When Ru on the Ir site in V6IrAl (space group #200) (1 out of 4) is calculated with r2SCAN+SOC, the electronic DOS in a window of about ±0.4 eV centered on the Fermi energy is 0.857 states/eV per atom. When neutral interstitial vanadium in TlMnVBr6 (space group #149) (27-atom supercell) is calculated with r2SCAN, the electronic DOS in a window of about ±0.4 eV centered on the Fermi energy is 0.304 states/eV per atom, the spin polarization around the Fermi energy is 100 %, the total magnetic moment per cell is 26 Bohr magnetons and the maximum local spin moment is 4.587 Bohr magnetons. When WCo3Ni4 (space group I4/mmm) is calculated with r2SCAN, the electronic DOS in a window of about ±0.4 eV centered on the Fermi energy is 0.793 states/eV per atom, the spin polarization around the Fermi energy is -42.58 % and the maximum local spin moment is 2.079 Bohr magnetons. When N on the S site (site 2 of 3) in Ta3MoS6Se2 (space group #44) (1 out of 12) is calculated with r2SCAN+D3(BJ), the electronic DOS in a window of about ±0.4 eV centered on the Fermi energy is 0.410 states/eV per atom. When Ba2SrFeSn2O9 (space group #156) is calculated with HISS, the electronic DOS in a window of about ±0.4 eV centered on the Fermi energy is 0.075 states/eV per atom, the spin polarization around the Fermi energy is 99.98 % and the maximum local spin moment is 3.875 Bohr magnetons. When Ba2MgAu4Ge3 (space group #21) is calculated with r2SCAN, the electronic DOS in a window of about ±0.4 eV centered on the Fermi energy is 0.415 states/eV per atom. We ran PBEsol on a neutral Zr vacancy (7-fold site) in Zr5AlSn3 (space group P63/mcm) (36-atom cell) and found that its electronic DOS in a window of about ±0.4 eV centered on the Fermi energy is 0.701 states/eV per atom. We ran HSE06 on Mo on the Hf site (12-fold site) in Hf5Te4 (space group #87) (10% Mo-doped) and found that its electronic DOS in a window of about ±0.4 eV centered on the Fermi energy is 0.381 states/eV per atom.